{"compound": "Ge3Si3N8", "space_group": "Pm, #6", "method": "PBE", "mean atomic volume [Å³/atom]": 11.6}